Computed values

## α-cristobalite SiO₂(101) with 4.9 F per nm², after adding 0.6 HF per nm², recoil ejection of SiF(OH) from the surface, kick along the outward normal to the group SiF(OH) as a whole, which has 2 Si-O bonds to the surface and whose Si lies 1.47 Å below the highest atom, 1.63 nm² cell at 0 K
r²SCAN results
avg. Bader charge (bonded O neighbors, pre-kick): -1.62 e